Q: What does PET-OMAD-S (machine-learned potential) give for CsPbIBr2 (P4/mmm)?
A: The E_form is -1.30 eV atom⁻¹.

Q: What does r²SCAN+rVV10 give for CoNiCuAl3 (Cmcm)?
A: The E_form is -0.29 eV atom⁻¹.

Q: What does MACE-MPA-0+D3(BJ) (machine-learned potential) give for ordered AlIn0.5Ga0.5O3 (P-3m1)?
A: The E_form is -2.55 eV atom⁻¹.

Task: estimate the PET-OMat-S (machine-learned potential) result for MnNi2Si (Pm-3m) (remark: not the ground state).
Answer: E_form -0.31 eV atom⁻¹

Q: What does PET-OMAD-S (machine-learned potential) give for Ti2WAl5 (Pmm2)?
A: The E_form is -0.27 eV atom⁻¹.

Task: estimate the optB88-vdW result for Ti2Pt3SSe9 (P3m1) (remark: doubtful: it includes the strain energy of another functional's geometry).
Answer: E_form -0.65 eV atom⁻¹

Task: estimate the DFT (LDA) result for ordered AlAs0.5Sb0.5 (R3m).
Answer: E_form -0.31 eV atom⁻¹

Task: estimate the DFT-PBEsol result for Ga2AlP3 (Cc).
Answer: E_form -0.46 eV atom⁻¹

Q: What does MACE-MPA-0 (machine-learned potential) give for Cu3Pd3Sb2 (I-4m2)?
A: The E_form is -0.22 eV atom⁻¹.

Task: estimate the SevenNet-0 (machine-learned potential) result for PbSi3Ge4 (Amm2).
Answer: E_form 0.13 eV atom⁻¹

Q: What does DFT (r2SCAN) give for CsCu4Se3 (P4/mmm) (remark: doubtful: it includes the strain energy of another functional's geometry)?
A: The E_form is -0.44 eV atom⁻¹.

Q: What does PW91 give for NaCuGa2O4 (P-6m2) (remark: doubtful: it includes the strain energy of another functional's geometry)?
A: The E_form is -1.49 eV atom⁻¹.

Task: estimate the BLYP result for GaAlO3 (R32) (R32 order with 88% unlike pairs) (remark: doubtful: it includes the strain energy of another functional's geometry).
Answer: E_form -2.44 eV atom⁻¹

Task: estimate the DFT-PBEsol result for HfPtNi2Si4 (Pm).
Answer: E_form -0.51 eV atom⁻¹

Task: estimate the MACE-MPA-0 (machine-learned potential) result for TaRuC2 (P-6).
Answer: E_form 0.43 eV atom⁻¹

Q: What does DFT-PBEsol give for Al4PAs2Sb (Pmm2)?
A: The E_form is -0.35 eV atom⁻¹.